Computed values

Formula, Symmetry, System, Functional, Result
Pt6CoNiGe4Si4, Cm, -, DFT (PBE), V/N 15.2 Å^3/atom
Pd5CdAs, P4/mmm, -, revPBE, DOS near EF (about ±0.4 eV) 0.383 states/eV per atom
VFeN2, P-4m2, "point defect W_V, site fraction 1/8", DFT (PBEsol), ΔE_sub 1.70 eV
PdCu2O4, C2/c, "neutral O vacancy (site 1 of 2), 28-atom cell, from the pure elements", MACE-MPA-0 (machine-learned potential), formation energy 0.67 eV